Computed values

PET-OMAD-S (machine-learned potential) predicts that orthorhombic caesium lead bromide in Cmcm has a shear modulus (Hill average) of 6.03 GPa, a Young's modulus (Hill average) of 15.99 GPa, a Poisson's ratio (Hill average) of 0.326, a longitudinal speed of sound in a polycrystal of 2.124 km/s, a transverse speed of sound in a polycrystal of 1.078 km/s and an elastic Debye temperature of 107.8 K. Experimentally, CsPbBr3 (Pnma) has a Young's modulus of 15.8 GPa.
MACE-MPA-0 (machine-learned potential) predicts that CsNaMgO2 in C2/c has a shear modulus (Hill average) of 20.94 GPa, a Young's modulus (Hill average) of 54.14 GPa, a Poisson's ratio (Hill average) of 0.293, a longitudinal speed of sound in a polycrystal of 4.211 km/s, a transverse speed of sound in a polycrystal of 2.279 km/s and an elastic Debye temperature of 291.7 K.
r2SCAN gives rhombohedral Fr3K2AgP2 in R-3m a shear modulus (Hill average) of 8.54 GPa, a Young's modulus (Hill average) of 22.32 GPa, an elastic constant C11 of 31.47 GPa, an elastic constant C12 of 13.51 GPa, an elastic constant C13 of 9.73 GPa and an elastic constant C33 of 45.16 GPa.
PET-OMat-S (machine-learned potential) gives trigonal BeHg2Te3 in P3m1 a shear modulus (Hill average) of 15.53 GPa, a Young's modulus (Hill average) of 41.04 GPa, an elastic constant C11 of 56.32 GPa, an elastic constant C12 of 26.51 GPa, an elastic constant C13 of 26.17 GPa and an elastic constant C33 of 77.98 GPa.
Stillinger-Weber (force field) predicts that ZnHg7Se4Te4 in P3m1 has a shear modulus (Hill average) of 16.78 GPa, a Young's modulus (Hill average) of 45.07 GPa, an elastic constant C11 of 69.87 GPa, an elastic constant C12 of 37.66 GPa, an elastic constant C13 of 34.81 GPa and an elastic constant C33 of 77.41 GPa.
MACE-MPA-0 (machine-learned potential) predicts that monoclinic TaNbCo2 in P21/m has a shear modulus (Hill average) of 57.41 GPa, a Young's modulus (Hill average) of 158.1 GPa, a Poisson's ratio (Hill average) of 0.377, a longitudinal speed of sound in a polycrystal of 5.062 km/s, a transverse speed of sound in a polycrystal of 2.251 km/s and an elastic Debye temperature of 311.2 K.
PBEsol gives monoclinic Sr2Ag2ZrS5 in C2/m a shear modulus (Hill average) of 30.98 GPa, a Young's modulus (Hill average) of 81.10 GPa, a Poisson's ratio (Hill average) of 0.309, a longitudinal speed of sound in a polycrystal of 4.768 km/s and a transverse speed of sound in a polycrystal of 2.506 km/s.
HSE06 predicts that orthorhombic K2PdTe2 in Cmc21 has a shear modulus (Hill average) of 7.77 GPa, a Young's modulus (Hill average) of 20.94 GPa, a Poisson's ratio (Hill average) of 0.348, a longitudinal speed of sound in a polycrystal of 2.782 km/s, a transverse speed of sound in a polycrystal of 1.345 km/s and an elastic Debye temperature of 138.9 K.
PET-OMAD-S (machine-learned potential) predicts that Ca2Sn2AsP in P4mm has a shear modulus (Hill average) of 19.71 GPa, a Young's modulus (Hill average) of 51.76 GPa, an elastic constant C11 of 78.32 GPa, an elastic constant C12 of 48.46 GPa, an elastic constant C13 of 15.62 GPa and an elastic constant C33 of 99.35 GPa.
PET-OMat-S (machine-learned potential) predicts that cubic CoPtZn2 in Fm-3m has a shear modulus (Hill average) of 52.51 GPa, a Young's modulus (Hill average) of 142.5 GPa, an elastic constant C11 of 195.5 GPa, an elastic constant C12 of 151.4 GPa, an elastic constant C44 of 92.59 GPa and a Poisson's ratio (Hill average) of 0.357.
r2SCAN gives monoclinic RbLi2AcBi2 in C2/m a shear modulus (Hill average) of 18.62 GPa, a Young's modulus (Hill average) of 43.99 GPa, a Poisson's ratio (Hill average) of 0.181, a longitudinal speed of sound in a polycrystal of 2.803 km/s, a transverse speed of sound in a polycrystal of 1.748 km/s and an elastic Debye temperature of 177.3 K.
SevenNet-0 (machine-learned potential) predicts that CuFeCoGe2 in Pmma has a shear modulus (Hill average) of 47.09 GPa, a Young's modulus (Hill average) of 126.5 GPa and a Poisson's ratio (Hill average) of 0.343.
PET-OMAD-S (machine-learned potential) gives rhombohedral Zr3TeSe2 in R32 a shear modulus (Hill average) of 70.27 GPa, a Young's modulus (Hill average) of 174.7 GPa, a highest zone-centre vibration of the computed cell of 250.6 cm⁻¹, an energy of mixing from ZrTe and ZrSe in the P-6m2 structure of 46.38 meV/atom, a Poisson's ratio (Hill average) of 0.243 and a longitudinal speed of sound in a polycrystal of 5.278 km/s.
PBEsol gives monoclinic Li8TeSe3O16 in P2 a shear modulus (Hill average) of 44.60 GPa, a Young's modulus (Hill average) of 112.5 GPa, a highest zone-centre vibration of the computed cell of 785.3 cm⁻¹, an energy of mixing from Li2TeO4 and Li2SeO4 in the P4122 structure of 4.929 meV/atom, a Poisson's ratio (Hill average) of 0.261 and a longitudinal speed of sound in a polycrystal of 5.881 km/s.
PET-OMat-S (machine-learned potential) gives Ti5GaSb2 in I4/mcm a shear modulus (Hill average) of 59.51 GPa, a Young's modulus (Hill average) of 152.3 GPa, an elastic constant C11 of 219.4 GPa, an elastic constant C12 of 84.61 GPa, an elastic constant C13 of 62.21 GPa and an elastic constant C33 of 188.1 GPa.
PET-MAD-S 1.6 (machine-learned potential) predicts that Mo2Zn in P-3m1 has a shear modulus (Hill average) of 97.08 GPa, a Young's modulus (Hill average) of 251.7 GPa, an elastic constant C11 of 353.5 GPa, an elastic constant C12 of 166.8 GPa, an elastic constant C13 of 126.5 GPa and an elastic constant C33 of 316.2 GPa.